DFT results

Ta2W in I4/mmm, tetragonal, no spin by r²SCAN => density 17.57 g/cc, energy of cohesion 8.00 eV atom⁻¹, density of states at the Fermi energy 0.893 per eV per atom
La4MgMo2O12 in P-1, triclinic by r2SCAN+U => density 6.17 g/cc, energy relative to competing phases 47 meV per atom
CaLaZn10 in Pmmm, orthorhombic by r²SCAN => density 6.60 g/cc, energy relative to competing phases 1 meV per atom, energy of cohesion 2.04 eV atom⁻¹, density of states at the Fermi energy 0.33 per eV per atom
AgBSe2 in I-42d, tetragonal by r²SCAN => density 6.01 g/cc, energy relative to competing phases 54 meV per atom, energy of cohesion 3.66 eV atom⁻¹
potassium tetrafluorocuprate(II) in Cmce, orthorhombic by r2SCAN+U => density 3.34 g/cc, energy relative to competing phases -7 meV per atom; vs measured: K2CuF4 (tetragonal): density = 3.31 g/cm³ (298 K, X-ray density)
Li5Ga6 in Cmmm, orthorhombic by r²SCAN => density 4.21 g/cc, energy relative to competing phases 79 meV per atom, energy of cohesion 2.55 eV atom⁻¹, density of states at the Fermi energy 0.23 per eV per atom
stranskiite (CuZn2(AsO4)2) by r2SCAN+U => density 5.03 g/cc, energy relative to competing phases -17 meV per atom; vs measured: density = 5.1 g/cm³ (stranskiite, single crystal, from X-ray cell)
ScZr3N in Pm-3m by r²SCAN => density 5.80 g/cc, energy relative to competing phases 105 meV per atom, energy of cohesion 5.95 eV atom⁻¹, density of states at the Fermi energy 0.89 per eV per atom
Ca3Ag2Al7 in R-3m, rhombohedral by r²SCAN => density 3.60 g/cc, energy relative to competing phases -6 meV per atom, energy of cohesion 3.43 eV atom⁻¹, density of states at the Fermi energy 0.38 per eV per atom
CuIn3Sb2Se2 in P-4m2, tetragonal by r²SCAN => density 5.66 g/cc, energy relative to competing phases 51 meV per atom, energy of cohesion 3.00 eV atom⁻¹, density of states at the Fermi energy 0.01 per eV per atom
BaPr2NiO5 in Immm, orthorhombic by r2SCAN+U => density 6.79 g/cc, energy relative to competing phases -20 meV per atom
TlNdTe4 in P4/nbm, tetragonal by r2SCAN+rVV10 => density 6.96 g/cc, energy relative to competing phases 14 meV per atom
BaSbTe3 in P212121, orthorhombic by r²SCAN => density 5.78 g/cc, energy relative to competing phases -16 meV per atom, energy of cohesion 3.21 eV atom⁻¹
Ti4C3N in R-3m, rhombohedral by r²SCAN => density 5.03 g/cc, energy relative to competing phases 6 meV per atom, energy of cohesion 7.04 eV atom⁻¹, density of states at the Fermi energy 0.18 per eV per atom
chalcopyrite lithium gallium ditelluride by r²SCAN => density 4.57 g/cc, energy relative to competing phases -30 meV per atom, energy of cohesion 2.98 eV atom⁻¹
TcCo in P4/mmm, tetragonal by r²SCAN => density 10.52 g/cc, energy relative to competing phases 160 meV per atom, density of states at the Fermi energy 1.00 per eV per atom